crystal & space group & system & measured & method & remark & result \\
\hline
h-W₂N₃ & - & nanosheet, 2-layer stack & - & rVV10 & - & density of electronic states g(E) within roughly 0.2 eV on either side of the Fermi level 0.403 states/eV per atom \\
Pt₄Au₃ & #166 & - & - & WC & - & density of electronic states g(E) within roughly 0.4 eV on either side of the Fermi level 0.992 states/eV per atom \\
CeSiO₄ & #141 & (110) surface, 9.9 Å thick film & - & GGA-PBEsol & - & surface formation energy 0.96 J/m² \\
Na₃VBr₆ & #5 & (100) surface, 10.1 Å thick film & - & PET-OMat-S (machine-learned potential) & doubtful: the cells may differ in a second way, such as a distortion that only some of them made, so their differences needn't come from the stated change & surface formation energy 0.09 J/m² \\
Hg₃Zn₃Se₂S₂Te₂ & #8 & - & - & HSE & - & heat of formation -0.49 eV/atom \\
PtCuPS₂ & #36 & neutral argon interstitial, 30-atom supercell, referenced to the pure elements & - & optPBE-vdW & doubtful: it includes the strain energy of another functional's geometry & formation energy 5.67 eV \\
Ti₂PtPdGa₂ & #187 & substitutional lead on the gallium site (next to 3 Pd, 2 Pt and 6 Ti), 1 out of 12 & - & OFR2 & - & density of electronic states g(E) within roughly 0.4 eV on either side of the Fermi level 0.682 states/eV per atom \\
Ca₄Ag₃Ge & #166 & neutral boron interstitial, 32-atom supercell, referenced to the pure elements & - & DFT-LDA & doubtful: it includes the strain energy of another functional's geometry & formation energy 1.67 eV \\
HfZrN₂O & #107 & - & - & MACE-MPA-0 (machine-learned potential) & - & heat of formation -2.21 eV/atom \\
MgAl₂Se₄ & #166 & - & - & HSE03+SOC & - & calculated band gap 1.81 eV \\
Ba₂Bi₂S₅ & #12 & - & - & SOGGA & - & electron effective mass 0.35 m0 \\
ordered MoS₁.₂Se₀.₈ & #8 & neutral sulfur on the molybdenum site (next to 5 S and 1 Se), 30-atom host supercell & - & r²SCAN+D3(BJ) & - & average outward displacement of the defect's nearest neighbors 0.062 Å; maximum host-atom displacement 0.105 Å \\
SmRh₂Ge₂ & #139 & (100) surface, 8.2 Å thick film & - & PET-OMat-S (machine-learned potential) & - & surface formation energy 1.45 J/m² \\
TaVSi & #189 & - & - & MS2 & - & density of electronic states g(E) within roughly 0.4 eV on either side of the Fermi level 0.472 states/eV per atom; spin polarization near the Fermi level -18.87 %; largest single-site spin moment (m_max) 1.242 μ_B \\
Rh₂O₃(II) & - & - & Rh2O3 (I, R-3c): band gap = 1.4 eV & GGA-PBEsol & - & calculated band gap 0.56 eV \\
Ba2Pt6AlP & R-3m & neutral Ba interstitial, 30-atom cell & - & r²SCAN & - & density of electronic states g(E) within roughly 0.4 eV on either side of the Fermi level 0.305 states/eV per atom \\
CsK₂Br₃ & #164 & neutral cesium on the potassium site, 24-atom host supercell & - & evGW0@r²SCAN & - & calculated largest spacing between adjacent energy levels near the Fermi level 7.046 eV; calculated gap between the highest occupied and lowest unoccupied levels 7.046 eV \\
A15 Nb₃Te & - & - & - & r²SCAN & - & average volume per atom 18.3 Å3/atom \\
Ca₃Pt₃NiPd₂Ge₆ & #22 & - & - & GGA-PBEsol & - & density of electronic states g(E) within roughly 0.4 eV on either side of the Fermi level 0.526 states/eV per atom; G_VRH 26.67 GPa; polycrystalline Young's modulus (Hill) 73.60 GPa; highest phonon frequency at q = 0 for the cell used in the calculation 246.2 cm⁻¹; Poisson's ratio νH in the Hill approximation 0.380; longitudinal sound speed in the polycrystalline material 3.995 km s⁻¹ \\
GaAl₄NAs₄ & #8 & neutral nitrogen-site vacancy, 50-atom host supercell & - & MS-B86bl & - & total magnetic moment per cell 0.998 μ_B; largest single-site spin moment (m_max) 0.064 μ_B \\
PtPd3Al3Ge & R3 & Li substituting for Pd, 1 in 12 & - & HSE & doubtful: it includes the strain energy of another functional's geometry & substitutional energy 1.47 eV \\
Ti₄Nb₄Rh & #139 & substitutional vanadium on the niobium site, 1 out of 12 & - & r²SCAN & - & density of electronic states g(E) within roughly 0.4 eV on either side of the Fermi level 1.294 states/eV per atom \\
CdAlSbSe & R3m & - & - & HSE & - & calculated band gap 1.23 eV \\
TaNbWSi6 & Fmm2 & neutral Ta-on-Si antisite (next to 1 Nb, 5 Si, 1 Ta and 3 W), 27-atom cell, from the pure elements & - & PET-OMAD-S (machine-learned potential) & - & formation energy 1.68 eV \\